Computed values

According to r²SCAN+rVV10, a short-circuited Pt(001)/BaTiO₃(001)/Pt(001) capacitor with a tetragonal P4mm film (13 cation planes thick, ending in TiO2, fcc Pt strained to fit the film, abrupt single-domain model, at the interface that the polarization points away from) (remark: not checked against measurements) has an areal density of contacts from the film's O to the electrode's Pt of 12.7 per nm², a shortest length of contacts from the film's O to the electrode's Pt of 2.11 Å, a mean length of contacts from the film's O to the electrode's Pt of 2.11 Å, an areal density of contacts from the film's Ti to the electrode's Pt of 25.4 per nm², a shortest length of contacts from the film's Ti to the electrode's Pt of 2.90 Å and a mean length of contacts from the film's Ti to the electrode's Pt of 2.90 Å.
According to r²SCAN+rVV10, a short-circuited Pt(001)/PbTiO₃(001)/Pt(001) capacitor with a tetragonal P4mm film (17 cation planes thick, ending in TiO2, fcc Pt strained to fit the film, abrupt single-domain model, with Nb in place of all the outermost cations at its top interface, polarized toward the top interface, at the interface that the polarization points away from) (remark: not checked against measurements) has an areal density of contacts from the film's O to the electrode's Pt of 13.3 per nm², a shortest length of contacts from the film's O to the electrode's Pt of 2.06 Å, a mean length of contacts from the film's O to the electrode's Pt of 2.06 Å, an areal density of contacts from the film's Ti to the electrode's Pt of 26.6 per nm², a shortest length of contacts from the film's Ti to the electrode's Pt of 3.05 Å and a mean length of contacts from the film's Ti to the electrode's Pt of 3.05 Å.